Calculated properties

Calculations on an O atom (neighbours Ga at 1.78 Å (which has 3 O), Ga at 1.90 Å (5 O), In at 2.35 Å (5 O); 3.76 Å from the defect) at an O vacancy holding one H (charge 0; as H on metal; the missing O was bonded to 1 In, 1 Ga and 1 Zn; nearest metals Zn at 1.9 Å, In at 2.2 Å, Ga at 2.9 Å, Zn at 3.3 Å and Zn at 3.7 Å) in amorphous oxide with a metal composition of In:Ga:Zn = 1:3:2 with HSE06 on r2SCAN geometries (remark: not checked against measurements; a learned potential made the glass; this form is never the stable one in HSE06) yield an isotropic ¹⁷O hyperfine coupling of -14.4 MHz, a principal ¹⁷O hyperfine value (smallest in size) of -3.9 MHz, a principal ¹⁷O hyperfine value (middle in size) of -4.4 MHz and a principal ¹⁷O hyperfine value (largest in size) of -35.0 MHz.